Simulation summary

Within HSE06, LiLuTi2O6 [R3] is found to have a cell volume per atom of 11.4 Å³ per atom.
Within r²SCAN, CsLi2(OH)3 [P21/m] is found to have a crystallographic density D_x of 3.22 g/cc, a ΔE vs. competing phases of -21 meV/atom and a cohesive energy per atom of 3.74 eV per atom.
RaMg(CO3)2 [R-3m] was studied in r²SCAN, where its theoretical band gap E_g equals 4.85 eV.
Within r2SCAN+rVV10, full-Heusler Sr2AuBi is found to have a formation energy per atom of -0.97 eV per atom.
TlSeH [I4/m] was studied in r2SCAN, averaged at 300 K, where its mean hole effective mass m_h* equals 0.35 m_e.
ThPtSb [F-43m] was studied in r²SCAN, where its total magnetic moment per atom equals 0.00 μB per atom.
α-NbPd3 was studied in r²SCAN, where its flat-surface absorptance averaged over the solar spectrum equals 43 %, its plasmonic quality factor −ε_1/ε_2 at 633 nm equals 0.00, its optical reflectance for 633 nm light equals 56 %, its T_vis (daylight, 10 nm thick film) equals 14 %, its difference in reflectivity between polarization directions at a wavelength of 633 nm equals 1 points and its ratio of the two largest principal plasma energies (smaller/larger) equals 1.
Within r2SCAN+rVV10, chalcopyrite AgFeSe2 [I-42d] is found to have a cell volume per atom of 23.6 Å³ per atom.
ullmannite-type PdSbS [P213] was studied in r²SCAN, where its cell volume per atom equals 20.3 Å³ per atom.
Within r²SCAN, Na4O(O2) [P2/m] is found to have a crystallographic density D_x of 2.28 g/cc, a ΔE vs. competing phases of 45 meV/atom and a cohesive energy per atom of 3.05 eV per atom.
thallium tetracyanoborate (TlBC4N4) [I41/a] was studied in r2SCAN, of the electrons alone, at long wavelengths, where its refraction index equals 1.633 and its refractive index anisotropy (Δn) equals 0.009.
Zn2SbI [Pna21] was studied in r²SCAN, where its cell volume per atom equals 31.1 Å³ per atom.
Sr8Al12O21Te2 [Pm] was studied in r²SCAN, where its formation energy per atom equals -3.01 eV per atom.
Within r2SCAN+rVV10, Rb3SeS2 [P-62m] is found to have a crystallographic density D_x of 3.13 g/cc, a ΔE vs. competing phases of 11 meV/atom and a cohesive energy per atom of 2.99 eV per atom.
Within an independent-particle absorption spectrum (r2SCAN+rVV10, shifted to HSE06's gap), tetraindium tritelluride (In4Te3) [Pnnm] is found to have an optical birefringence at 589 nm of 0.374, a n(589 nm) of 4.61 and a theoretical optical absorption edge minus bandgap of 0.04 eV.
Within r2SCAN with spin-orbit coupling, InZrS3Cl [P21/m] is found to have a valence-band-edge spin splitting calculated with r²SCAN of 0.000 meV, a r2SCAN Rashba coefficient α_R at the valence band maximum of 0.00 eV Å, a spin splitting at the bottom of the conduction band with the r2SCAN meta-GGA of 0.000 meV, a r²SCAN conduction-band-edge Rashba constant of 0.00 eV Å and a valley splitting energy at the top of the valence band with the r2SCAN meta-GGA of 0.000 meV.